Computed values

We ran r2SCAN on an O atom (bonded to 2 In and 2 Zn; 3.31 Å from the defect) at an O vacancy holding two H (charge +2; as one H on metal and a hydroxyl; the missing O was bonded to 1 In, 1 Ga and 1 Zn; nearest metals Ga at 1.8 Å, In at 2.4 Å, Zn at 2.5 Å, Zn at 3.0 Å and Ga at 3.6 Å) in amorphous InGaZnO4 (a-InGaZnO4) (remark: such values missed their lab check; a learned potential made the glass) and found that its ¹⁷O quadrupole coupling constant (C_Q) is 2.29 MHz and its η (EFG) is 0.61.
When the gas-phase reaction Si(CH3)3(OCH(CH2N(CH3)2)(CH3)) → CH3CHCHN(CH3)CH3 + Si(CH3)3(OH) is calculated with ωB97M(2)//PBE0-D3(BJ) (remark: the same calculation in ωB97M-V missed its lab check on main-group barriers), the ΔH‡(298 K), single step is 261.9 kJ mol⁻¹.